DFT results

Q: What does r2SCAN give for In4Sn2GaBi (space group P-4m2) (remark: doubtful: the cell and its end members may not have kept one structure)?
A: The ΔH_mix relative to In₆GaBi (P4/mmm) and Sn₆GaBi (P4/mmm) is 6.914 meV atom⁻¹.